## TiVRh [No. 65]
r²SCAN results
resistivity times mean free path along worst axis: 41.1 ×10⁻¹⁶ Ω m²